Simulation summary

a-Ni36Al24O40, melt-quenched, spin-polarised run started ferromagnetic by GGA-PBEsol (remark: its elements have begun to separate, so it may depend on the cell's size; one sample has a void; a learned potential made the glass) => min. Al–Al NN distance 2.56 Å, shortest Al–Ni distance 2.28 Å, shortest Al–O distance 1.70 Å, min. Ni–Ni NN distance 2.20 Å, shortest Ni–O distance 1.79 Å, min. O–O NN distance 2.36 Å
bare Cu(110), ordered monolayer of the amine C6H7N (R-NH2 → RNH2*, R = phenyl), 3.72 molecules per nm², 1 per cell by optB88-vdW on rev-vdW-DF2 geometries (remark: this kind of calculation missed its lab check; such changes were mostly too negative; noisy by about 0.05 eV; a thicker slab binds a little more weakly) => work-function modification Δϕ due to the coating -1.63 eV
vacancy-compensated Er-doped Pca2₁ HfO2, Er on 6.25% of cation sites and vacancies on 1.56% of O sites, in-plane lattice fixed to the polar phase's (111) plane at +2% biaxial strain, most stable orientation of this phase, one Hf30Er2O63 special quasirandom structure by r²SCAN+rVV10 (remark: not checked against measurements) => total energy relative to the ferroelectric orthorhombic (Pca2_1) film 0.0 meV per formula unit
Mo substituting for Al at the coincidence interface of RuAl(110) with Ta-terminated WC-type TaN(0001), one solute atom per 1.51 nm², matched at 6:10 surface cells, rotated by 24.7°, TaN strained by 1.6% and -0.5% by RPBE (remark: the same calculation in r2SCAN missed its lab check; an idealized interface, with no sites tried inside the TaN; the conductor would break within itself first) => Rice-Wang change in work of separation per solute atom, solute on the RuAl fracture surface (negative if embrittling) -0.18 eV